Calculated properties

Q: What does PBEsol give for SSe₃Zr₆ [Amm2]?
A: The G_VRH is 54.26 GPa, the aggregate Young's modulus Y (VRH) is 133.4 GPa, the highest Gamma-point phonon wavenumber of the calculated cell is 290.0 cm^-1, the ΔE_mix vs. I4/mmm Zr₃Se₂ and I4/mmm Zr₃S₂ is 9.196 meV atom⁻¹, the Poisson's ratio (Voigt–Reuss–Hill average) is 0.230 and the longitudinal wave speed cL in a polycrystal is 4.817 km/s.

Task: estimate the PET-OMat-S (machine-learned potential) result for Cd2HgSTe2 [I-4m2].
Answer: G_VRH 14.16 GPa, aggregate Young's modulus Y (VRH) 37.81 GPa, Poisson's ratio (Voigt–Reuss–Hill average) 0.335, longitudinal wave speed cL in a polycrystal 3.083 km/s, polycrystalline shear wave velocity 1.536 km/s and Debye temperature ΘD from the average sound velocity 160.2 K